Computed values

Bi₄Rb₄O₁₁F (I4/mmm, No. 139) by r2SCAN+rVV10 → bulk modulus B_0 113 GPa
InYN₂ (P3m1, No. 156) by DFT-r2SCAN → cell volume per atom 15.3 A^3/atom
NbTi₂FeO₈ (C2/m, No. 12) by a learned potential, harmonic, on a structure that the potential relaxed and DFT didn't → lowest zone-center optical phonon frequency (MLIP, imaginary shown as negative) -185 cm^-1, highest Γ-point phonon frequency without LO-TO splitting (machine-learning potential) 847 cm^-1, lowest phonon frequency at cell-doubling wavevectors from a machine-learning potential (negative if imaginary) -179 cm^-1, frequency of the most unstable phonon mode with a machine-learned interatomic potential (negative, or 0 if all modes are stable) -185 cm^-1, upper limit of the phonon spectrum predicted by an ML potential 868 cm^-1
CsRbBiSb (P212121), temperature: 300 by r2SCAN+rVV10 → lattice thermal conductivity along [001] at 300 K obtained by solving the BTE with r2SCAN force constants 0.24 W/m·K
BiAl₃GaInSb₄ (R3m, No. 160) by HSE06+D3 → cell volume per atom 29.5 A^3/atom
Cd₃Hg₃TlGeAs₃S₁₂ (R3, No. 146), temperature: 300 by Boltzmann equation in r2SCAN+rVV10 → mode-averaged phonon linewidth normalized by frequency at 300 K in r2SCAN with van der Waals corrections 8.0 %
monoclinic WY₂O₆ by Boltzmann equation in r2SCAN → relative coherence contribution to the lattice thermal conductivity at 300 K (BTE, r2SCAN) 11.27 %, κ_L,max/κ_L,min at 300 K (r2SCAN, BTE) 1.39, κ_lat along the lowest-conductivity axis (T = 300 K, BTE, r²SCAN) 4.10 W/m·K, average frequency-normalised phonon linewidth at 300 K (Boltzmann transport, r2SCAN) 1.93 %, average κ_L at 300 K (BTE, r2SCAN) 4.73 W/m·K
ordered Bi₂Te₁.₅S₁.₅ (R3m, No. 160) by r2SCAN+rVV10 → bulk modulus B_0 33 GPa